We ran HSE06+D3(BJ) on a freestanding sheet of PtTeSe4 [C2/m] (1-layer) and found that its computed band gap is 1.1 eV.